Simulation summary

- interstitial hydrogen near the interface between Si2N2O and Si(001), 2.7 Å on the Si side of interface 1, coordinated by 1 N at charge +1 and by 1 Si at charge -1: r2SCAN (remark: one site in one model; shallow levels aren't counted; its depth differs with its charge) charge state of lowest formation energy with E_F at the silicon valence band edge 1 e, stable charge state at the Si CBM -1 e
- Cl-decorated O vacancy close to the interface of Al2O3 on Si(001), a-Al2O3 region, 0.2 Å from interface 1 (top face of Si(001) facing Al2O3): HSE06 (remark: one site in one model; shallow levels aren't counted) charge state of lowest formation energy with E_F at the silicon valence band edge 1 e, stable charge state at the Si CBM -1 e